Calculated properties

compound  symmetry  case  theory  remark  result
CsCl-type AlIr  -  -  DFT (LDA)  doubtful  DOS near E_F (about ±0.2 eV) 0.305 states/eV per atom; mean Fermi speed 4.205 10⁵ m/s
B2 RuZr  Pm-3m  -  DFT (LDA)  -  DOS near E_F (about ±0.2 eV) 0.317 states/eV per atom; mean Fermi speed 7.072 10⁵ m/s; G_VRH 84.20 GPa; Young's modulus E in the Hill approximation 222.7 GPa; C11 365.8 GPa; C12 130.7 GPa
CaCuO2  P4/mmm  +2% biaxial strain in the (100) plane  PBE+D3(BJ)  -  DOS near E_F (about ±0.2 eV) 0.181 states/eV per atom; mean Fermi speed 6.570 10⁵ m/s; ΔE vs. the undeformed cell 5.238 meV per atom
C2TiZr  I41/amd  -  DFT (PBEsol)  -  DOS near E_F (about ±0.2 eV) 0.151 states/eV per atom; G_VRH 169.8 GPa; Young's modulus E in the Hill approximation 413.8 GPa; C11 501.1 GPa; C12 112.1 GPa; C13 116.3 GPa
SrZn2Sb2  P-3m1  +1.5% biaxial strain in the (0001) plane  DFT (PBEsol)  doubtful  DOS near E_F (about ±0.2 eV) 0.055 states/eV per atom
AuGeLa  P63mc  +1.6% [0001] uniaxial strain  DFT (PBE)  doubtful  DOS near E_F (about ±0.2 eV) 0.297 states/eV per atom
NiAs-type SnCu  P63/mmc  +2% uniaxial strain along [0001], other dimensions held  DFT (PBE)  -  DOS near E_F (about ±0.2 eV) 0.336 states/eV per atom; mean Fermi speed 11.44 10⁵ m/s
kotulskite (PdTe)  P63/mmc  -  RPBE+SOC  -  DOS near E_F (about ±0.2 eV) 0.504 states/eV per atom; mean Fermi speed 5.507 10⁵ m/s
CuIrMo2  Pmm2  -  RPBE  -  DOS near E_F (about ±0.2 eV) 0.697 states/eV per atom; mean Fermi speed 3.934 10⁵ m/s
LaIrSi3  I4mm  -  revPBE  -  DOS near E_F (about ±0.2 eV) 0.324 states/eV per atom
rock-salt InTe  -  pressurized to 8 GPa  DFT (PBE)  -  DOS near E_F (about ±0.2 eV) 0.393 states/eV per atom; mean Fermi speed 11.50 10⁵ m/s
rock-salt SnSb  Fm-3m  -  DFT (PBEsol)  -  DOS near E_F (about ±0.2 eV) 0.443 states/eV per atom; mean Fermi speed 13.60 10⁵ m/s; G_VRH 28.48 GPa; Young's modulus E in the Hill approximation 73.67 GPa; C11 142.3 GPa; C12 18.02 GPa
TiMoC  I41md  -  revPBE  -  DOS near E_F (about ±0.2 eV) 0.681 states/eV per atom
A15 GeV3  Pm-3n  -  DFT (PBEsol)  -  DOS near E_F (about ±0.2 eV) 1.481 states/eV per atom
NbCu2Ir  P4/mmm  -  DFT (PBEsol)  -  DOS near E_F (about ±0.2 eV) 0.954 states/eV per atom; mean Fermi speed 3.436 10⁵ m/s; G_VRH 52.58 GPa; Young's modulus E in the Hill approximation 146.0 GPa; C11 295.4 GPa; C12 232.5 GPa
BSc2Si2  I4/mmm  -  DFT (PBE)  -  DOS near E_F (about ±0.2 eV) 0.519 states/eV per atom